DFT results

| compound | space group | system | functional | remark | E_surf [J/m^2] |
|---|---|---|---|---|---|
| WCs2Br6 | Fm-3m | (111)-oriented surface, 12.2 Å film | r2SCAN+rVV10 | doubtful: it includes the strain energy of another functional's geometry | 0.17 |
| InNb8 | I4/mmm | (100)-oriented surface, 4.9 Å film | PET-OMAD-S (machine-learned potential) | - | 2.64 |
| AlAg2Y3 | P-3m1 | (10-10)-oriented surface, 4.4 Å film | DFT (PBEsol) | - | 1.22 |
| Ag5La4Sr | P4/mmm | (110)-oriented surface, 8.0 Å film | DFT (PBEsol) | doubtful: the cells may differ in a second way, such as a distortion that only some of them made, so their differences needn't come from the stated change | 0.83 |
| NiSrSi2 | R3m | (11-20)-oriented surface, 7.8 Å film | HSE03 | doubtful: it includes the strain energy of another functional's geometry | 0.90 |
| TiBaO3 | C2/c | (001)-oriented surface, 11.9 Å film | hybrid DFT (HSE06) | - | 0.58 |
| GaNiPdBa | R3m | (11-20)-oriented surface, 6.4 Å film | DFT (r2SCAN) | - | 0.93 |
| Mg4Zr5 | I4/mmm | (100) surface, 4.7 Å film | DFT-LDA | doubtful: it includes the strain energy of another functional's geometry | 1.63 |